When LiBaLaTe3 (Cmcm) is calculated with r²SCAN+rVV10 (remark: has imaginary modes), the minimum phonon frequency (negative if imaginary) is -16 cm-1, the maximum phonon frequency is 335 cm-1 and the maximum ω_LO(Γ) is 335 cm-1.
When Ti (Fmmm) is calculated with r2SCAN (remark: has imaginary modes), the minimum phonon frequency (negative if imaginary) is -98 cm-1 and the maximum phonon frequency is 267 cm-1.
When monoclinic AuV3O9 (C2/c, monoclinic) is calculated with r2SCAN (remark: has imaginary modes), the minimum phonon frequency (negative if imaginary) is -40 cm-1 and the maximum phonon frequency is 1060 cm-1.
When tetragonal Ba8ZrTi7O24 (I4mm, tetragonal) is calculated with r2SCAN (remark: has imaginary modes), the minimum phonon frequency (negative if imaginary) is -181 cm-1 and the maximum phonon frequency is 801 cm-1.
We ran r2SCAN on cubic Ba2InPaO6 (Fm-3m, cubic) (remark: has imaginary modes) and found that its minimum phonon frequency (negative if imaginary) is -116 cm-1 and its maximum phonon frequency is 768 cm-1.
When triclinic BaAgW2O8 (P-1, triclinic) is calculated with r2SCAN (remark: has imaginary modes), the minimum phonon frequency (negative if imaginary) is -18 cm-1, the maximum phonon frequency is 933 cm-1 and the maximum ω_LO(Γ) is 933 cm-1.
We ran r2SCAN on Ba3Dy4O9 (R32) (remark: has imaginary modes) and found that its minimum phonon frequency (negative if imaginary) is -16 cm-1 and its maximum phonon frequency is 672 cm-1.
When orthorhombic SrLaCuTe3 (Cmcm, orthorhombic) is calculated with r²SCAN+rVV10 (remark: has imaginary modes), the minimum phonon frequency (negative if imaginary) is -17 cm-1, the maximum phonon frequency is 175 cm-1 and the maximum ω_LO(Γ) is 175 cm-1.
When orthorhombic Sr5CaAl2O8F2 (Fmm2, orthorhombic) is calculated with r2SCAN (remark: has imaginary modes), the minimum phonon frequency (negative if imaginary) is -17 cm-1, the maximum phonon frequency is 832 cm-1 and the maximum ω_LO(Γ) is 832 cm-1.
When monoclinic BaAg2SiF8 (P2/m, monoclinic) is calculated with r2SCAN (remark: has imaginary modes), the minimum phonon frequency (negative if imaginary) is -19 cm-1, the maximum phonon frequency is 786 cm-1 and the maximum ω_LO(Γ) is 783 cm-1.
When Ti2Ni-type Hf2Co is calculated with r2SCAN (remark: has imaginary modes), the minimum phonon frequency (negative if imaginary) is -41 cm-1 and the maximum phonon frequency is 202 cm-1.
We ran r²SCAN+U on monoclinic SrCo(PO4)2 (C2/m, monoclinic) (remark: has imaginary modes) and found that its minimum phonon frequency (negative if imaginary) is -42 cm-1 and its maximum phonon frequency is 1155 cm-1.
We ran r2SCAN on tetragonal Ba4ZrTi3O12 (I4mm, tetragonal) (remark: has imaginary modes) and found that its minimum phonon frequency (negative if imaginary) is -234 cm-1 and its maximum phonon frequency is 794 cm-1.
We ran r²SCAN+U on monoclinic Ca2MnO3(PO4) (Cm, monoclinic) (remark: has imaginary modes) and found that its minimum phonon frequency (negative if imaginary) is -47 cm-1, its maximum phonon frequency is 1117 cm-1 and its maximum ω_LO(Γ) is 1111 cm-1.
We ran r2SCAN on orthorhombic MnSn2S4 (Imma, orthorhombic) (remark: has imaginary modes) and found that its minimum phonon frequency (negative if imaginary) is -138 cm-1 and its maximum phonon frequency is 298 cm-1.
When Ca2AuN (R3m) is calculated with r2SCAN (remark: has imaginary modes), the minimum phonon frequency (negative if imaginary) is -9 cm-1, the maximum phonon frequency is 498 cm-1 and the maximum ω_LO(Γ) is 493 cm-1.